First-principles data

amorphous Si3N4 with 4.3 NH2 and 4.3 NH per nm², reaction N-H* + Si2Cl6 → N-Si(SiCl3)Cl2* + HCl, 1.16 nm² cell; ωB97M-V//r²SCAN+rVV10 (remark: r2SCAN+rVV10 missed its lab check on barriers; its edge-sharing tetrahedra may be unusually reactive; one patch of a glass that a learned potential made; the slab has a lower form); energy of the transition state with respect to the separated reactants: -0.56 eV
amorphous SiO2 film surface with an areal OH density of 4.1/nm², reaction O-[C3H9Si]* + MoOF4 → O-MoOF3* + [C3H9Si]F at a full inhibitor layer of (dimethylamino)trimethylsilane (bound by SiMe3(NMe2) + H* → SiC3H9* + C2H7N; 2.8 per nm²), less one molecule per cell,, 1.45 nm² cell; r²SCAN+rVV10 (remark: not checked against measurements; one patch of a glass that a learned potential made; the slab has a lower form); energy of the transition state with respect to the separated reactants: 0.71 eV; ΔE‡ (from the adsorbed state): 1.55 eV; energy change of reaction from isolated reactants to adsorbed products: -0.82 eV; reaction energy from the separated reactants to the separated products: -0.51 eV
amorphous HfO2 film surface with an areal OH density of 6.7/nm², reaction O-[C3H9Si]* + Hf(NEtMe)4 → O-Hf(NEtMe)3* + [C3H9Si]NEtMe (Hf(NEtMe)4 = tetrakis(ethylmethylamido)hafnium) at a full inhibitor layer of (dimethylamino)trimethylsilane (bound by SiMe3(NMe2) + H* → SiC3H9* + C2H7N; 2.5 per nm²), less one molecule per cell,, 1.19 nm² cell; optB88-vdW//r²SCAN+rVV10 (remark: not checked against measurements; one patch of a glass that a learned potential made; other bonds change too); energy of the transition state with respect to the separated reactants: -0.21 eV; energy change of reaction from isolated reactants to adsorbed products: -1.79 eV; reaction energy from the separated reactants to the separated products: -0.91 eV
bare tungsten(110), reaction MoO2Cl2 → MoO2Cl* + Cl* at a full inhibitor layer of (dimethylamino)trimethylsilane (bound by SiMe3(NMe2) → SiC5H14N* + ½ H2; 2.0 per nm²), 1.48 nm² cell; optB88-vdW//r²SCAN+rVV10 (remark: not checked against measurements); energy of the transition state with respect to the separated reactants: -3.69 eV; energy change of reaction from isolated reactants to adsorbed products: -3.86 eV
bare ruthenium(0001), reaction HfCp(NMe2)3 → C11H22HfN3* + H* (by C-H scission; HfCp(NMe2)3 = (cyclopentadienyl)tris(dimethylamido)hafnium) at a full inhibitor layer of (dimethylamino)trimethylsilane (bound by SiMe3(NMe2) → SiC5H14N* + ½ H2; 1.9 per nm²), less one molecule per cell,, 1.57 nm² cell; r²SCAN+rVV10 (remark: not checked against measurements); energy of the transition state with respect to the separated reactants: -1.85 eV; ΔE‡ (from the adsorbed state): 0.44 eV; inhibitor-induced shift in transition-state energy (inhibited minus uninhibited surface, each at its best site): 1.20 eV; energy change of reaction from isolated reactants to adsorbed products: -2.82 eV